PBEsol (partly with r2SCAN force constants) + T-matrix and Boltzmann transport predicts that a substitutional silicon impurity at the oxygen site in rhombohedral ZnInGaO₄ (indium gallium zinc oxide) (R3m) (ordered cell, (1 Zn, 3 In) environment of the O site, charge +4, Si off-site relaxation like a vacancy–interstitial pair, without free-carrier scattering, defect density 1e20 cm⁻³) (remark: the same calculation in r2SCAN missed its lab check on dopants that give free carriers; the defect's scattering is probably a little low; the real, disordered material conducts heat much less well; rough, as an atom is too loosely held to be harmonic) has an average inverse relaxation time for phonon-defect scattering at 0.5 THz of 0.67 ns⁻¹, an average inverse relaxation time for phonon-defect scattering at 1 THz of 110 ns⁻¹, an average inverse relaxation time for phonon-defect scattering at 1.5 THz of 120 ns⁻¹, an average inverse relaxation time for phonon-defect scattering at 2 THz of 260 ns⁻¹, an average inverse relaxation time for phonon-defect scattering at 3 THz of 140 ns⁻¹ and an average inverse relaxation time for phonon-defect scattering at 4 THz of 160 ns⁻¹.
r2SCAN + T-matrix and Boltzmann transport gives arsenic at an interstitial site in 4H-silicon carbide (P6₃mc) (4H, charge state 0, 1 unpaired electron(s), 1×10²⁰ cm⁻³) (remark: this method missed its lab check; leaves out scattering by the defect's spin or reorientation) an average inverse relaxation time for phonon-defect scattering at 2 THz of 1.2 ns⁻¹, an average inverse relaxation time for phonon-defect scattering at 3 THz of 8.8 ns⁻¹, an average inverse relaxation time for phonon-defect scattering at 4 THz of 69 ns⁻¹, an average inverse relaxation time for phonon-defect scattering at 6 THz of 350 ns⁻¹, an average inverse relaxation time for phonon-defect scattering at 8 THz of 210 ns⁻¹ and an average inverse relaxation time for phonon-defect scattering at 12 THz of 140 ns⁻¹.
HSE06 (partly with r2SCAN force constants) + T-matrix and Boltzmann transport gives a substitutional nitrogen impurity at the oxygen site in B4 zinc oxide (charge state +1, 2 unpaired electrons, free-carrier scattering neglected, defect concentration 1 × 10²⁰ cm⁻³) (remark: the same calculation in r2SCAN missed its lab check on dopants that give free carriers; the defect's scattering is probably a little low; leaves out scattering by the defect's spin or reorientation; from a small supercell, whose images affect the defect strongly; the longest shear waves are probably too slow) an average inverse relaxation time for phonon-defect scattering at 0.5 THz of 0.64 ns⁻¹ and an average inverse relaxation time for phonon-defect scattering at 1 THz of 12 ns⁻¹.